{"formula": "the reaction SiH3CH3* → SiH2CH3* + H* on Si-terminated tetragonal MoSi2(112) precovered with 1.8 C6H6 per nm²", "case": "1.65 nm² cell", "xc": "harmonic transition-state theory on rev-vdW-DF2", "remark": "this method missed its lab check on clean surfaces' barriers; any barrier to entering the layer is left out", "log10 of the reaction probability per collision from the gas (300 °C, if the layer doesn't block it)": -4.3}
{"formula": "CH3CH2I* → CH2CH2I* + H* on Ru(0001) precovered with 2.0 CH2CHCHCH2/nm²", "case": "1.02 nm² of surface per periodic cell", "xc": "harmonic transition-state theory on r2SCAN+rVV10//rev-vdW-DF2", "remark": "the same calculation in rev-vdW-DF2 missed its lab check on clean surfaces' barriers; any barrier to entering the layer is left out; the saddle is mainly another motion than the bond's breaking; further bonds break past the saddle", "log10 of the reaction probability per collision from the gas (300 °C, if the layer doesn't block it)": 0.0}
{"formula": "adsorbed Rh(acac)3 → adsorbed Rh(CH3C(O)CHC(CH2)O)(acac)2 + adsorbed H on Rh(211) pre-covered by H at 10.1 nm⁻²", "case": "1.78 nm² cell, acac: acetylacetonate", "xc": "harmonic transition-state theory on rev-vdW-DF2", "remark": "this method missed its lab check on clean surfaces' barriers; any barrier to entering the layer is left out; may be too fast, as any rise to the separated fragments isn't counted", "log10 of the reaction probability per collision from the gas (300 °C, if the layer doesn't block it)": 0.0}
{"formula": "SiI3OC(CH3)(CHC(CH3)(O))(ads) → acac(ads) + SiI3(ads) on NiSi(010) with Ni/Si termination (axes b < a < c)", "case": "acac: acetylacetonate", "xc": "harmonic transition-state theory on optB88-vdW//rev-vdW-DF2", "remark": "the same calculation in rev-vdW-DF2 missed its lab check on barriers; it probably has a faster way to split; only an estimate, as no saddle converged", "log10 of the reaction probability per collision from the gas (300 °C)": 0.0}
{"formula": "reaction Ir(MeCp)(chd)* → Ir(MeCp)* + chd* on Ir(211) precovered with 7.7 NH per nm²", "case": "1.82 nm² cell, chd: 1,3-cyclohexadiene", "xc": "harmonic transition-state theory on RPBE//rev-vdW-DF2", "remark": "the barrier may be far too high, as the path may not begin at the reactant's lowest pose; a lower path may have been missed; DFT didn't follow the whole path; may be too fast, as any rise to the separated fragments isn't counted", "log10 of the reaction probability per collision from the gas (300 °C, if the layer doesn't block it)": -33.4}
{"formula": "reaction Ni(Me-amd)2* → Ni(CH3NC(CH3)NCH2)(Me-amd)* + H* on Al/Ni-terminated NiAl(110) precovered with 21.9 Ni per nm²", "case": "1.64 nm² cell, Me-amd: N,N'-dimethylacetamidinate", "xc": "harmonic transition-state theory on rev-vdW-DF2", "remark": "this method missed its lab check on clean surfaces' barriers; the program warned about an electronic state; may be too fast, as any rise to the separated fragments isn't counted", "log10 of the reaction probability per collision from the gas (300 °C)": 0.0}
{"formula": "HCl* → Cl* + H* on Si-terminated CoSi2(111) with 5.4 N/nm² precoverage", "case": "1.12 nm² of surface per periodic cell", "xc": "harmonic transition-state theory on RPBE//rev-vdW-DF2", "remark": "the surface itself rearranges; counts from the reactant's rearranged layer; may include a further rebuilding of the surface; the layer is metastable", "log10 of the reaction probability per collision from the gas (300 °C, if the layer doesn't block it)": -4.5}
{"formula": "reaction Ru(C6H6)(chd)* → Ru(cyclo[CCHCHCHCHCH])(chd)* + H* on Al-terminated RuAl(100) precovered with 1.2 chd per nm²", "case": "1.61 nm² cell, chd: 1,3-cyclohexadiene", "xc": "harmonic transition-state theory on RPBE//rev-vdW-DF2", "remark": "the barrier may be too low, as DFT didn't follow the whole path; any barrier to entering the layer is left out; may be too fast, as any rise to the separated fragments isn't counted", "log10 of the reaction probability per collision from the gas (300 °C, if the layer doesn't block it)": -19.1}
{"formula": "dissociation of adsorbed AlCl3 into adsorbed AlCl2 and Cl on N(CH3)2-precovered Al/Sc-terminated Al3Sc(111) (4.3 N(CH3)2/nm²)", "case": "1.16 nm² of surface per periodic cell", "xc": "harmonic transition-state theory on optB88-vdW//rev-vdW-DF2", "remark": "the same calculation in rev-vdW-DF2 missed its lab check on clean surfaces' barriers; the saddle has no imaginary mode on a rigid slab; the surface itself rearranges; may be too fast, as any rise to the separated fragments isn't counted", "log10 of the reaction probability per collision from the gas (300 °C, if the layer doesn't block it)": 0.0}
{"formula": "(CH3)2NNH2* → CH3N(CH2)NH2* + H* on acac-precovered Mo(110) (2.3 acac/nm²)", "case": "1.75 nm² cell, acac: acetylacetonate", "xc": "harmonic transition-state theory on optB88-vdW//rev-vdW-DF2", "remark": "the same calculation in rev-vdW-DF2 missed its lab check on clean surfaces' barriers; the layer has a lower arrangement that the search missed; any barrier to entering the layer is left out; may be too fast, as any rise to the separated fragments isn't counted", "log10 of the reaction probability per collision from the gas (300 °C, if the layer doesn't block it)": -0.2}
{"formula": "elementary step Al(C2H5)3* → Al(C2H5)2* + C2H5* on IrAl(110) (Al/Ir termination) precovered with 3.9 C2H5 per nm²", "case": "1.02 nm² of surface per periodic cell", "xc": "harmonic transition-state theory on r2SCAN+rVV10//rev-vdW-DF2", "remark": "the same calculation in rev-vdW-DF2 missed its lab check on clean surfaces' barriers; may be too fast, as any rise to the separated fragments isn't counted", "log10 of the reaction probability per collision from the gas (300 °C, if the layer doesn't block it)": 0.0}
{"formula": "reaction Cu(iPr-amd)* → Cu* + iPr-amd* on Al-terminated θ-CuAl2(001) precovered with 16.4 H per nm²", "case": "1.83 nm² cell, iPr-amd: N,N'-diisopropylacetamidinate", "xc": "harmonic transition-state theory on r2SCAN+rVV10//rev-vdW-DF2", "remark": "the same calculation in rev-vdW-DF2 missed its lab check on clean surfaces' barriers; the surface itself rearranges; the layer rearranges into a higher form than its reference, and a lower one may exist; may include a further rebuilding of the surface; the barrier may be far too high, as the top wasn't joined to the reactant; any barrier to entering the layer is left out; no saddle, as the path falls straight to the products; may be too fast, as any rise to the separated fragments isn't counted", "log10 of the reaction probability per collision from the gas (300 °C, if the layer doesn't block it)": 0.0}